Mo(110) with 0.5 ML O in threefold hollows, (2×1), band of the symmetric C-H stretch of CH3 bonded to N (one mode per cell) at the reacting site after the step SiMe3(NMe2) → SiMe3* + NMe2*, 1.1 nm² per periodic cell
functional: PBEsol
remark: the product may have lower forms
average length of the stretching bonds: 1.107 angstrom

silicon–hydrogen bond cleavage by the OH⁻ ion in water for silicon modeled as a Si(SiH₃)₃-H cluster, 4 additional explicit H₂O, etchant at 1 mol L⁻¹, associative reaction path
functional: ωB97M-V/C-PCM//B3LYP-D4
remark: this method missed its lab check; the change with temperature is unreliable
base-10 logarithm of the per-bond Eyring rate in s⁻¹ at 80 °C and an etchant concentration of 1 mol L⁻¹: -0.2

bare Pt(111) slab, surface Pt atom (bonded to H and 9 Pt, and to As of the adsorbate; 0.1 Å above the adsorbate-free surface's top heavy atom) beside reacted AsH3 (split into As (on Pt) and 3 × H (on Pt)), adsorbate coverage of 0.94 per nm²
functional: RPBE ΔSCF on r²SCAN+rVV10 geometries
remark: its lab check passed, but had no case like this; other products may be lower
binding energy of the Pt 4f7/2 photoemission line (zero at the Fermi level, calibrated using one measured line): 71.40 eV
ΔBE(Pt 4f7/2) vs. the substrate peak: 0.34 eV

SiH₃CH₃ adsorbate on the Si termination of Mo₃Si(110) with an existing CH₃ adlayer (7.4 CH₃ nm⁻²), slab cell with a surface area of 1.35 nm²
functional: RPBE//rev-vdW-DF2
remark: the same calculation in rev-vdW-DF2 missed its lab check on clean surfaces; the layer rearranges into a higher form than its reference, and a lower one may exist; the layer has a lower arrangement that the search missed
E_ads (negative if bound): 1.06 eV
change in adsorption energy relative to the clean surface (positive = weaker binding): 1.81 eV

formation of OsO₂(GeH₃O)(OH) from OsO₄ and GeH₄ via gas-phase addition
functional: ωB97M-V//ωB97X-D3(BJ)
transmission coefficient κ (Eckart tunneling, highest TS, 100 °C): 1.7
transmission coefficient κ (Eckart tunneling, highest TS, 200 °C): 1.4
transmission coefficient κ (Eckart tunneling, highest TS, 300 °C): 1.2
transmission coefficient κ (Eckart tunneling, highest TS, 400 °C): 1.2

amorphous multicomponent oxide with In, Ga and Zn cations in a mole ratio of 1:2:1, H atom (neighbours Zn at 1.71 Å (which has 3 O), In at 1.97 Å (5 O); nearest O at 2.79 and 2.79 Å) at an O vacancy holding one H (charge +1; as H on metal; the missing O was bonded to 2 In, 1 Ga and 1 Zn; nearest metals Zn at 2.0 Å, In at 2.2 Å, In at 2.3 Å, Ga at 2.5 Å and In at 3.3 Å)
functional: HSE06 on r²SCAN geometries
remark: such values missed their lab check, which had only other elements; a learned potential made the glass
C_Q(²H): 0.042 MHz
asymmetry parameter η of the electric field gradient tensor: 0.81

alpha-Al₂O₃, Ge_Al–C_O pair, charge 0, C1 symmetry, atom: the defect's C, with 1 Ge and 3 Al as neighbours
functional: r2SCAN
highest local vibrational mode (LVM) frequency with only this atom allowed to move: 927 1/cm
Einstein-oscillator wavenumber ν̃_E for one atom vibrating along its second-stiffest axis in an otherwise rigid lattice: 762 1/cm
lowest vibrational wavenumber from the single-atom partial Hessian (all other atoms frozen): 523 1/cm

gaseous Ge(NH2), name: amidogermanium
functional: binary-encounter-Bethe (BEB) theory on G0W0 levels//ωB97X-D3(BJ)
remark: this method missed its lab check
peak value of the total electron ionisation cross-section Q_ion: 7.15 Å²

Hf_Ru in a-Ru₃₇Ta₃₇N₂₆, site average
functional: r2SCAN
remark: not checked against measurements; a learned potential made the glass; some hops end in hardly any well; some hops differ from the host atom's; only 1 site gave a value; sites were chosen for an easy hop of the host's atom
difference in vacancy-mediated diffusion activation energy from Ru self-diffusion, taken as barrier difference less vacancy binding energy: -1.43 eV

one Ti adatom on the Cu(100) surface biaxially compressed by 1.5%
functional: RPBE
remark: not checked against measurements
minimum activation energy for surface diffusion by hopping: 0.429 eV

zinc-blende GaP (F-43m), Ptᵢ center
functional: DD-RSH-CAM
remark: a lower state may be missing; spin-orbit coupling matters here, and is left out; less sure for a partly filled d or f shell; this method missed its lab check
(+1/0) CTL above the VBM: 0.41 eV
(+1/0) CTL below the CBM: 1.90 eV

amorphous InGaO_x (In/Ga = 1/1), O atom (bonded to 3 Ga; 1.66 Å from the defect) at interstitial H (charge -1; as a hydroxyl; nearest metals Ga at 2.4 Å, In at 2.5 Å, In at 2.6 Å, Ga at 2.6 Å and Ga at 2.8 Å)
functional: LAK on r²SCAN geometries
remark: such values missed their lab check; a learned potential made the glass; it may ionize in a larger cell; metals trap two of the electrons, and in HSE06 such forms are almost never as stable as charge +1; includes a lasting rearrangement of the glass
¹⁷O quadrupole coupling C_Q (eQV_zz/h): 4.55 MHz

beta-Si3N4 (P63/m), Hf on Si's site next to Hf on Si's site, charge 0, atom: Hf with 5 N at 1.98 to 2.65 Å, part of the defect
functional: HSE06 ΔSCF on r²SCAN geometries
remark: such values missed their lab check, which had only other elements; the frozen core may make Hf's shifts 10 to 20% too large
Hf 4f core-level binding energy shift relative to substitutional Hf on the Si site in charge state 0: -0.15 eV

monoclinic HfO2 (P21/c), C on O's site next to S on O's site, charge +1, spin 1/2, on the O site with 3 Hf at a mean 2.08 Å and the O site with 3 Hf at a mean 2.08 Å, about C1 symmetry, nucleus: O with 3 Hf at 2.04 to 2.14 Å, 2.77 Å from the atom with the most spin
functional: HSE06
a_iso(¹⁷O): -9.21 MHz
axial component of the ¹⁷O hyperfine tensor, (A∥ − A_iso)/2: -3.25 MHz
quadrupolar coupling constant χ of oxygen-17: 0.83 MHz
ηQ: 0.81
net spin within the atom's Voronoi cell: 0.022 electrons
s-orbital spin population in the atom's PAW sphere: 0.001 electrons

HF-induced splitting of Si(OH)₃-N(CH₃)SiH₃ (SiCN model cluster) at its Si–N bond under aqueous conditions, 3 additional explicit H₂O, etchant at 1 mol L⁻¹, associative reaction path
functional: LC-ωPBE-D3(BJ)/SMD//B3LYP-D4
remark: this method missed its lab check; the change with temperature is unreliable; ωB97M-V's Si-N barriers are far below those from measured etch rates
base-10 logarithm of the per-bond Eyring rate in s⁻¹ at 80 °C and an etchant concentration of 1 mol L⁻¹: 5.3

individual V atom on a free-standing 1H-MoSe₂ membrane with a defect cut from its upper face by removing one Mo and three Se atoms bonded to it, at the saddle point for penetration through the sheet
functional: r²SCAN+rVV10
energy cost of deforming the sheet: 0.93 eV

α-phase PdCl₂(110), reaction Pd* + 2 Cl* + HNMe2(g) → Pd vacancy + PdCl(NMe2)(g) + HCl(g) at a top Pd atom (originally bonded to 4 Cl), 1.55 nm² slab cell
functional: HSE06-D3(BJ)//r²SCAN+rVV10
remark: r2SCAN+rVV10 missed its lab check on which materials etch; another spin state is close in energy
overall ΔE per removed atom: 5.60 eV

monoclinic HfO2(010) between Mo(110) electrodes with 5.6 more O per nm², O atom (bonded to 2 Hf at 2.08 Å and 2 Mo at 2.27 to 2.41 Å; 2.4 Å from the defect's centre; 1.9 Å into the monoclinic HfO2(010) from the electrode's outer plane) at an O vacancy (4.3 Å into the monoclinic HfO2(010) from the electrode's outer plane) in a stack
functional: r²SCAN ΔSCF
remark: atoms' shifts narrowly missed their lab check; one small model of the interface; a lower structure may be missing; the oxide's binding energies are probably too high
O 1s CEBE (zero at EF, scale calibrated to one measured line): 530.82 eV

FeAl (Pm-3m)
functional: r2SCAN
remark: a lower, probably false magnetic state was set aside
cell length a: 2.840 angstrom
experimental value: a = 2.908 Å (CsCl type, powder diffraction)

adsorbate-free W(100), one impact of a neutral 25 eV He atom, impacting along the normal, in-plane distances 1.45 Å and 1.70 Å from two uppermost W atoms, at 0 K, when the force on the projectile peaks
functional: RPBE on r²SCAN geometries
remark: not checked against measurements; one trajectory, not a mean
PE vs. resting slab + distant projectile: 19.81 eV

Q³ α-cristobalite SiO₂(101) surface (4.9 SiOH nm⁻²), band of the Hf-Cl stretch of Cl bonded to Hf (2 modes per cell) at the reacting site after the step O-HfCl3* + H2Se → O-HfCl2(SeH)* + HCl (earlier: HfCl4 binds at O-H and loses Cl as HCl), 1.6 nm² per periodic cell
functional: PBEsol
remark: such values missed their lab check in r2SCAN+rVV10; the product may have lower forms; less sure, as it couples to atoms that were held
harmonic freq. (intensity-weighted avg.): 352 1/cm

periclase (MgO), Pt_Mg center, charge +1, spin 1/2, about D4h symmetry, nucleus: Mg with 6 O at 2.07 to 2.15 Å, 3.01 Å from the atom with the most spin, mean of 8 alike
functional: r²SCAN on HSE06 geometries
²⁵Mg NQCC: 2.33 MHz
net spin within the atom's Voronoi cell: -0.002 electrons

surface reaction Rh(CH₂CHCH₂)₃_ads → Rh(CH₂CHCH₂)₂(CH₂CHCH)_ads + H_ads on Rh(211) with 7.9 × 10¹⁴ cm⁻² of preadsorbed NH, slab cell with a surface area of 1.78 nm²
functional: harmonic transition-state theory on RPBE//rev-vdW-DF2
remark: the layer rearranges into a higher form than its reference, and a lower one may exist; the barrier may be too low, as DFT didn't follow the whole path; may be too fast, as any rise to the separated fragments isn't counted
common logarithm of the reaction probability per surface collision from the gas phase at 300 °C, layer blocking not included: -26.6

rutile SnO₂, Sc_Sn center, charge +1, spin 1, about C2v symmetry, nucleus: Sn with 6 O at 2.01 to 2.18 Å, 2.18 Å from the atom with the most spin, mean of 2 alike
functional: DD-PBE0 on HSE06 geometries
net spin within the atom's Voronoi cell: -0.006 electrons

gas-phase protolysis Ir(EtCp)(CO)2 + HI → IrI(CO)2 + EtCpH, EtCpH: 1-ethylcyclopentadiene
functional: ωB97M-V//ωB97X-D3(BJ)
remark: this method missed its lab check on transition metals' reaction enthalpies
enthalpy change from reactants to products at 298 K: 87.8 kJ mol⁻¹
ΔG of reaction at 100 °C and 1 bar: 69.7 kJ mol⁻¹
ΔG of reaction at 200 °C and 1 bar: 64.8 kJ mol⁻¹
ΔG of reaction at 300 °C and 1 bar: 60.2 kJ mol⁻¹
ΔG of reaction at 400 °C and 1 bar: 55.6 kJ mol⁻¹

wurtzite AlN (P6₃mc), V_N–Sc_Al pair, charge 0, spin 1/2, about Cs symmetry, nucleus: N with 4 Al at 1.87 to 1.89 Å, 3.62 Å from the atom with the most spin, mean of 2 alike
functional: DD-PBE0 on HSE06 geometries
¹⁴N Fermi contact hyperfine constant: 19.9 MHz
¹⁴N anisotropic hyperfine constant b (A∥ = a + 2b): 2.33 MHz
¹⁴N nuclear quadrupole coupling constant: -0.16 MHz
net spin within the atom's Voronoi cell: 0.053 electrons

reaction SiH₃OC(CH₃)(CHC(CH₃)(O))* → acac* + SiH₃* on Ni/Si-terminated NiSi(010) (axes b < a < c), acac: acetylacetonate
functional: RPBE//rev-vdW-DF2
TS energy vs. gas-phase reactant: -0.54 eV

reaction ZrCp2Cl2* + Al(C2H5)3* → Al(C2H5)3Cl* + ZrCp2Cl* on Al-terminated D023-ZrAl3(110)
functional: RPBE//rev-vdW-DF2
remark: this method puts whole depositions too far uphill
reaction energy at infinite separation of the adsorbed species: -0.22 eV

amorphous In-Zn oxide (In:Zn = 5:1), O atom (bonded to 3 In and 1 Zn; 3.19 Å from the defect) at an O vacancy holding one H (charge +1; as H on metal; the missing O was bonded to 3 In; nearest metals In at 2.1 Å, In at 2.3 Å, In at 2.4 Å, Zn at 3.1 Å and In at 3.8 Å)
functional: HSE06 on r²SCAN geometries
remark: such values missed their lab check; a learned potential made the glass; the sign means little, as η is near 1
¹⁷O quadrupole coupling C_Q (eQV_zz/h): -1.20 MHz

Ta₂N (P-31m), vacancy-mediated Rh diffusion, substituting for Ta, as a complex with a vacant Ta site
functional: optB86b-vdW on r²SCAN geometries
remark: the same calculation in r2SCAN missed its lab check
extrinsic diffusion activation energy (fixed vacancy concentration): 2.77 eV

Zr (P63/mmc), Fe on Zr's site at the prismatic ⟨a⟩ edge dislocation, Burgers vector 1/3⟨11-20⟩, line along [0001], glide plane (1-100), one defect per 10.2 Å of line
functional: PBEsol
nearest-neighbor distance of Fe at the dislocation core: 2.51 angstrom
Löwdin charge on Fe at the dislocation core: 0.27 e
core-centre distance of the minimum-energy site: 2.3 angstrom
ΔV/V (Voronoi) of its most favorable site in the clean core: -4.0 %

HfSiO₄ (I4₁/amd), La_Hf–F_O pair, defect charge of 0
functional: r2SCAN
remark: such values missed their lab check
O 1s BE shift vs. defect-free bulk in the initial-state approximation (single atom 3.4 Å from the defect centre, higher-valued of 2 environments at this distance): -0.31 eV
initial-state O 1s core-level binding energy shift relative to the pristine crystal, averaged over 2 atoms at 3.5 Å from the defect center (lower value of 2 inequivalent site types at that distance): 0.34 eV
O 1s BE shift vs. defect-free bulk in the initial-state approximation (single atom 3.5 Å from the defect centre, higher-valued of 2 environments at this distance): 0.39 eV